Simulation summary

HfNiP (space group P6₃/mmc), (112̄0) slab, 7.4 Å thick layer; r²SCAN; work function 4.05 eV
V5Pd7 (space group C2/m), (100) surface, 8.1 Å film; r²SCAN (remark: doubtful: the cells may be in different spin or electronic states, so their differences needn't come from the stated change); work function 4.44 eV
Y2FeCo3 (space group P63/mmc), (10-10) surface, 4.4 Å film; HSE06 (remark: doubtful: the cells may be in different spin or electronic states, so their differences needn't come from the stated change); work function 2.77 eV
AuCuSi (space group F4̄3m), (110) slab, 8.1 Å thick layer; HSE06 (remark: doubtful); work function 4.64 eV
TaPt₂S₃Se₃ (space group Cm), 2D sheet, number of layers: 1; HISS (remark: doubtful); work function 4.76 eV
Zr4TiIn3 (space group I4/mmm), (100) surface, 8.7 Å film; r²SCAN; work function 3.83 eV
Ba2AgCu (space group R3m), (11-20) surface, 6.9 Å film; SG4; work function 2.52 eV
LaY4Al2, (11-20) film, about 8 Å thick (on the ordered crystal's own axes), with Cd for the outermost Al; HSE06; work function 3.33 eV
Hf3Zr2Mn (space group Cmmm), (100) surface, 7.3 Å film; TM; work function 4.24 eV
Hf₂ZnIn (space group P4/mmm), (110) slab, 6.4 Å thick layer; HSE06; work function 3.85 eV
Rh2B (space group Pnma), (010) surface, 7.5 Å film; SG4; work function 4.82 eV
Mg₂Rh₂Si (space group P4/mbm), (100) slab, 12.1 Å thick layer; r²SCAN; work function 3.71 eV
Sr₂Ag₂In (space group C2/c), (100) slab, 10.3 Å thick layer; r²SCAN; work function 2.49 eV
CaScPt2Ga2 (space group P-3m1), (11-20) surface, 8.7 Å film; PBEsol; work function 3.90 eV
RuPdZnGa (space group F-43m), (110) surface, 8.5 Å film; PBEsol; work function 4.79 eV
TiMnPtAl (space group F4̄3m), (110) slab, 4.2 Å thick layer; HSE06 (remark: doubtful); work function 4.41 eV
Ca₂AlF₈, thin (100)-oriented layer, about 13 Å thick, orientation given in the ordered crystal's axes, with magnesium in place of the outermost calcium; HSE06; work function 9.78 eV
HfCoAs (space group Pnma), (001) slab, 10.7 Å thick layer; HSE06; work function 3.82 eV
ScPd₇Ge₂, thin (100)-oriented layer, about 8 Å thick, orientation given in the ordered crystal's axes, with copper in place of the outermost palladium; BEEF-vdW (remark: doubtful: the cells may differ in a second way, such as a distortion that only some of them made, so their differences needn't come from the stated change); work function 4.50 eV
Zr2NiP2 (space group P63/mmc), (11-20) surface, 7.5 Å film; r²SCAN; work function 3.90 eV
BaAu₂InSn (space group P4/nmm), (110) slab, 9.8 Å thick layer; r2SCAN+SOC; work function 3.72 eV
Pd₈AuIn₂ (space group Immm), (010) slab, 10.6 Å thick layer; MGGAC; work function 4.91 eV
MnAl (space group P4/mmm), (101) slab, 10.7 Å thick layer; r²SCAN; work function 4.71 eV
Ba₂SrMg (space group P4/mmm), (110) slab, 18.3 Å thick layer; r2SCAN+SOC (remark: doubtful: the differences between the cells may be largely numerical noise or rounding); work function 2.52 eV
CuGaGe (space group F4̄3m), (110) slab, 6.1 Å thick layer; HISS+SOC; work function 4.72 eV
Mg₂YAg, thin (110)-oriented layer, ca. 7 Å thick, outermost magnesium exchanged for mercury; optPBE-vdW; work function 3.79 eV
Hf₂Co₂Au (space group P4/mbm), (101) slab, 10.2 Å thick layer; HISS; work function 3.67 eV
Pd6Ga8Al (space group R-3), (0001) surface, 10.3 Å film; HISS; work function 4.41 eV
Pt₂PdNi₄ (space group R3m), (112̄0) slab, 6.6 Å thick layer; r2SCAN+rVV10; work function 4.72 eV
Co₃Al₄ (space group R3m), (112̄0) slab, 6.8 Å thick layer; PBEsol; work function 4.26 eV
SrRh2Zn, (11-20) film, about 11 Å thick (on the ordered crystal's own axes), with Ir for the outermost Rh; LDA; work function 3.30 eV
Sn (space group P6₃/mmc), (0001) slab, H-terminated 22.7 Å slab; WC; work function 4.46 eV